Computed values

formula & case & functional & remark & gain ΔN$_{s}$ in sphere-integrated s-state occupation, referenced to the same atom in the defect-free system \\
\hline
amorphous phase of In-Ga-Zn-O with 1:1:2 cation stoichiometry & In atom (with a share of the trapped electrons; neighbours O at 2.17, 2.19, 2.25, 2.43 and 2.57 Å; nearest metal Zn at 2.69 Å; 1.89 Å from the defect) at an O vacancy (charge 0; the missing O was bonded to 2 In and 2 Zn; nearest metals Zn at 1.6 Å, In at 1.9 Å, In at 2.4 Å, Zn at 2.6 Å and Ga at 3.3 Å) & r2SCAN meta-GGA & a learned potential made the glass & 0.11 \\
amorphous phase of In-Ga-Zn-O with 10:1:1 cation stoichiometry & In atom (with a share of the trapped electrons; neighbours O at 2.17, 2.19, 2.20 and 2.39 Å; nearest metal In at 2.97 Å; 1.95 Å from the defect) at an O vacancy with one H 3.6 Å away (charge -1; as H on metal; the missing O was bonded to 3 In and 1 Zn; the metals nearest to the vacant site are In at 1.7 Å, In at 2.0 Å, In at 2.3 Å, In at 3.5 Å and In at 3.9 Å) & r2SCAN meta-GGA & a learned potential made the glass; it may ionize in a larger cell; metals trap two of the electrons, and in HSE06 such forms are almost never as stable as charge +1 & 0.15 \\
a-In-Ga-O (cation ratio In:Ga = 1:5) & In atom (with a share of the trapped electrons; neighbours O at 2.15, 2.20, 2.33 and 2.34 Å; nearest metal Ga at 2.62 Å; 2.82 Å from the defect) at interstitial H (charge -1; as a hydroxyl; nearest metals Ga at 2.3 Å, Ga at 2.7 Å, Ga at 2.7 Å, Ga at 2.7 Å and In at 2.8 Å) & r2SCAN meta-GGA & a learned potential made the glass; metals trap two of the electrons, and in HSE06 such forms are almost never as stable as charge +1; includes a lasting rearrangement of the glass & 0.21 \\
a-Ga-Zn-O (cation ratio Ga:Zn = 1:2) & Zn atom (with a share of the trapped electrons; neighbours O at 1.96, 2.06 and 2.15 Å; nearest metal Ga at 2.43 Å; 6.21 Å from the defect) at interstitial H (charge -1; as a hydroxyl; nearest metals Ga at 2.3 Å, Zn at 2.4 Å, Zn at 2.6 Å, Zn at 2.7 Å and Zn at 3.0 Å) & r2SCAN meta-GGA & a learned potential made the glass; metals trap two of the electrons, and in HSE06 such forms are almost never as stable as charge +1; includes a lasting rearrangement of the glass & 0.07 \\